HSE06 gives In substituting for Sn in Zr6AuSn (Pm-3) (1 in 4) a substitution energy of 0.66 eV. HSE06 predicts that rhombohedral Al₈CaY₃ (R3m, #160) has a density of states within about 0.4 eV of the Fermi level of 0.442 states/eV per atom. HSE06 gives tetragonal PtTaZn₂(110) (P4mm, #99) (6.0 Å film) (remark: doubtful: it includes the strain energy of another functional's geometry) a surface energy of 1.79 J/m2. HISS gives tetragonal FeZn(110) (P4/mmm, #123) (10.7 Å film) (remark: doubtful: it includes the strain energy of another functional's geometry) a surface energy of 1.49 J/m2. DD-RSH-CAM gives cubic Br₃Ca₃Sb (Pm-3m, #221) a calculated widest gap near the Fermi level of 3.059 eV and a calculated gap between filled and empty levels of 3.059 eV. HSE06 gives hexagonal Au₃Co₂Ti₃(10-10) (P-62m, #189) (17.6 Å film) a work function of 4.00 eV. DD-PBE0 gives a Sb_Cr center (site 2 of 2) in monoclinic Cl₃CrRb (C2/c, #15) (1 in 8) (remark: not the ground state) a calculated widest gap near the Fermi level of 3.132 eV, a calculated gap between filled and empty levels of 3.132 eV, a net spin moment of the cell of 29 μB and a largest spin moment on one atom of 3.613 μB. r²SCAN predicts that vanadium substituting for Sn in orthorhombic calcium orthostannate (Ca₂SnO₄) (Pbam, #55) (1 in 4) has a net spin moment of the cell of 1 μB and a largest spin moment on one atom of 0.848 μB. HSE06 gives an Al_Co⁰ center in tetragonal Al₂CoTa (P4/mmm, #123) (32-atom cell) a density of states within about 0.4 eV of the Fermi level of 0.259 states/eV per atom, a spin polarisation near the Fermi level of -7.25 %, a net spin moment of the cell of 6.963 μB and a largest spin moment on one atom of 1.287 μB. N12 gives monoclinic Mo₂NbS₅Se (Cm, #8) (remark: doubtful: it includes the strain energy of another functional's geometry) an energy of formation of -0.90 eV/atom. HSE06 gives tetragonal MgScZr₂(110) (P4mm, #99) (11.1 Å film) (remark: doubtful: it includes the strain energy of another functional's geometry) a surface energy of 1.39 J/m2. r²SCAN predicts that triclinic As₃BeMgPSi₂ (P1, #1) has a mean electron mass of 0.38 m_e. HSE06 predicts that Fe substituting for Ge in Zr3GeO8 (I-42m) (1 in 4) has a calculated widest gap near the Fermi level of 2.213 eV, a calculated gap between filled and empty levels of 2.213 eV, a net spin moment of the cell of 4 μB and a largest spin moment on one atom of 3.341 μB. r²SCANh predicts that orthorhombic AlBa₃InO₆ (Cmcm, #63) has a calculated band gap of 2.39 eV. HSE06 gives orthorhombic Ga₂HfO₂Zr₅ (Amm2, #38) a calculated band gap of 0.00 eV. r²SCAN gives an Oᵢ⁰ center in tetragonal Hf₂MoPt (P4/mmm, #123) (32-atom cell) a largest shift of a host atom of 0.479 Å.